Crystal & Space group & System & Theory & Result \\
\hline
iridium (Ir) & Fm-3m & manganese impurity atom on the (111) facet, unreconstructed, with the B step (close-packed, with a triangular microfacet), on the vicinal (332) surface with terraces 12.5 Å wide, one Mn per 8.1 Å of step, with Mn in place of a top-layer Ir atom at the step's foot & DFT-PBEsol & height above the unrelaxed step edge -2.16 Å; offset from the unrelaxed step edge towards the lower terrace 0.83 Å; shortest Mn-Ir distance 2.60 Å \\
copper (Cu) & Fm-3m & adsorbed Br* on the (100) facet, unreconstructed, with the step along [011], on the vicinal (9 -1 1) surface with terraces 11.4 Å wide, one Br per 7.6 Å of step, with Br at the step, bonded to 2 Cu of the step's edge and 2 Cu of the terrace & DFT-PBEsol & height above the unrelaxed step edge 1.77 Å; offset from the unrelaxed step edge towards the lower terrace -1.18 Å; shortest Br-Cu distance 2.50 Å \\